DFT results

We ran DFT (r2SCAN) on the (11-20) surface of SrLa2P [R3m] (8.1 Å film) and found that its surface energy is 0.72 J/m².

When the (10-10) Ti2CuAl3 surface [P63/mmc] (8.9 Å thin film) is calculated with DFT-PBEsol, the surface energy is 1.88 J/m².

When the (10-11) CuGaSn surface [R-3m] (11.0 Å thin film) is calculated with DFT-PBEsol, the surface energy is 0.91 J/m².

When the (110) TiTaFeCo surface [F-43m] (6.3 Å thin film) is calculated with r2SCAN+rVV10 (remark: doubtful), the surface energy is 2.84 J/m².

We ran DFT (r2SCAN) on the (010) CaIrO4 surface [P21/c] (5.1 Å thin film) and found that its surface energy is 0.92 J/m².

When the (110) HfTiCu surface [I4mm] (10.7 Å thin film) is calculated with HISS (remark: doubtful: it includes the strain energy of another functional's geometry), the surface energy is 2.19 J/m².

When the (100) Cu2ZnAl2 surface [Pmmn] (6.1 Å thin film) is calculated with hybrid DFT (HSE06) (remark: doubtful: it includes the strain energy of another functional's geometry), the surface energy is 1.26 J/m².

We ran TM on the (110) HfPdCuIn surface [F-43m] (6.8 Å thin film) (remark: doubtful: it includes the strain energy of another functional's geometry) and found that its surface energy is 1.92 J/m².